* a C vacancy near the interface of SiO2 on 4H-SiC(11-20), 0.7 Å into the 4H-SiC from interface 1, at a site bonded to 4 Si: HSE06 (remark: one site in one model; includes a wider rearrangement of the stack; this method missed its lab check) -1/-2 trap level above the valence band edge of 4H-SiC 2.96 eV, thermodynamic charge-transition level ε(-1/-2) below the conduction-band minimum of 4H-SiC 0.17 eV, -1/-2 CTL referenced to the VBM of amorphous SiO2 5.37 eV, energy from the -1/-2 transition level up to the amorphous SiO2 CBM 2.11 eV